DFT results

With DFT-r2SCAN, we obtain for an O atom (bonded to 2 In, 1 Ga and 1 Zn; 2.94 Å from the defect) at an O vacancy holding one H (charge +1; as H on metal; the missing O was bonded to 1 In, 1 Ga and 1 Zn; nearest metals Zn at 1.9 Å, Ga at 2.0 Å, In at 2.2 Å, Ga at 2.6 Å and Ga at 2.9 Å) in amorphous form of InGaZnO4 (remark: not checked against measurements; a learned potential made the glass; without the cell's charged background, about 0.2 eV higher per unit of positive charge; with the core hole its sign may differ) an initial-state O 1s core-level shift (CLS) from the mean O binding energy in the defect-free film of 0.44 eV and an O 1s binding energy shift without final-state effects, relative to the same atom in the absence of the defect of 0.09 eV.
Calculations on an O atom (bonded to 2 In and 2 Zn; 3.56 Å from the defect) at an O vacancy holding two H (charge 0; as two H on metals; the missing O was bonded to 2 In, 1 Ga and 1 Zn; nearest metals Zn at 1.9 Å, In at 2.2 Å, Ga at 2.3 Å, In at 2.6 Å and Zn at 3.1 Å) in a-InGaZnO (In:Ga:Zn = 2:1:2) with DFT-r2SCAN (remark: not checked against measurements; a learned potential made the glass; includes a lasting rearrangement of the glass; with the core hole its sign may differ) yield an initial-state O 1s core-level shift (CLS) from the mean O binding energy in the defect-free film of 0.21 eV and an O 1s binding energy shift without final-state effects, relative to the same atom in the absence of the defect of 0.15 eV.